At the r²SCAN+U level, orthorhombic Mn2(BO3)F [Pnma] (remark: without LO-TO splitting) shows a highest zone-center phonon frequency of 1353 cm⁻¹.
According to r²SCAN+U, NiGeO3 [R-3] (remark: without LO-TO splitting) has a highest zone-center phonon frequency of 707 cm⁻¹.
At the r²SCAN+rVV10 level, rhombohedral ZrSnO3 [R-3] (remark: without LO-TO splitting) shows a highest zone-center phonon frequency of 674 cm⁻¹.
According to DFT-r2SCAN, orthorhombic CsH2F3 [P212121] (remark: without LO-TO splitting) has a highest zone-center phonon frequency of 2723 cm⁻¹.
According to r²SCAN+rVV10, BaMgSnTe3 [P21/m] (remark: without LO-TO splitting) has a highest zone-center phonon frequency of 292 cm⁻¹.
According to DFT-r2SCAN, cubic Cr3Ge [Pm-3n] (remark: without LO-TO splitting) has a highest zone-center phonon frequency of 286 cm⁻¹.
At the DFT-r2SCAN level, tetragonal Sr2Ag2TeSF2 [P4mm] (remark: without LO-TO splitting) shows a highest zone-center phonon frequency of 295 cm⁻¹.
At the r²SCAN+U level, trigonal FrU(PO4)2 [P-3m1] (remark: has imaginary modes; without LO-TO splitting) shows a highest zone-center phonon frequency of 1265 cm⁻¹.
At the DFT-r2SCAN level, orthorhombic Ca5TiN4F2 [Amm2] (remark: without LO-TO splitting) shows a highest zone-center phonon frequency of 692 cm⁻¹.
According to DFT-r2SCAN, orthorhombic YNbRh2Sb2 [Pmn21] (remark: without LO-TO splitting) has a highest zone-center phonon frequency of 249 cm⁻¹.
According to DFT-r2SCAN, tetragonal Lu2MoO6 [I-42m] (remark: without LO-TO splitting) has a highest zone-center phonon frequency of 961 cm⁻¹.
According to DFT-r2SCAN, alpha-V3S (remark: without LO-TO splitting) has a highest zone-center phonon frequency of 458 cm⁻¹.